Calculated properties

When the point defect Bi_Ta in Pt3Ta2S2Se8 (P-1, #2) (1 of 4 replaced) is calculated with optB88-vdW (remark: doubtful: it includes the strain energy of another functional's geometry), the substitutional energy is 2.4 eV.
When the point defect In_La (q = 0) (8-fold site) in In4YLa3 (P4/mmm, #123) (32 atoms per supercell) is calculated with r²SCAN+SOC, the DOS near EF (about ±0.4 eV) is 0.686 states/eV per atom.
We ran HISS on a two-dimensional (2D) nanosheet of Mn2GeBr6 (C2/m, #12) (number of layers: 1) and found that its hole effective mass mh* harmonically averaged over directions is 1.102 m0 and its max. atomic spin moment ms is 4.692 Bohr magnetons.
When the point defect Al_Sn (2-fold site) in InSn2SbSe5 (P2_1, #4) (1 of 8 replaced) is calculated with r²SCAN+rVV10 (remark: doubtful), the substitutional energy is 0.1 eV.
When the (110) surface of Ag3CuAl3 (I4mm) (6.3 Å film) is calculated with PBEsol, the surface energy γ is 1.1 J/m^2.
We ran HISS on a (11-20) slab of AlIn3As4 (P3m1, #156) (6.3 Å thin film) and found that its computed minimum direct band gap is 1.834 eV.
When Sn4PtIr3Mn4 (P-43m, #215) is calculated with optB88-vdW (remark: not the ground state), the magnetization M is 1.2 μB/atom.
We ran HISS+SOC on a (110) slab of WNbTa4 (P4/mmm, #123) (9.2 Å thin film) (remark: doubtful: it includes the strain energy of another functional's geometry) and found that its surface energy γ is 2.8 J/m^2.